Calculated properties

r2SCAN+rVV10 gives the (0 0 1) facet of calcium bismuth oxide (CaBi₂O₄) in C2/m (film 12.2 angstroms in thickness) a specific surface energy of 0.4 J m-2.